Simulation summary

compound, system, theory, remark, segregation energy from the same sort of site in bulk NiSi (negative if bound) (most stable site) [eV]
substitutional S (Ni site) at the (110) twin boundary of NiSi in the MnP structure, boundary loaded with 1.47 solute atoms per nm², DFT (PBEsol), not checked against measurements, -0.62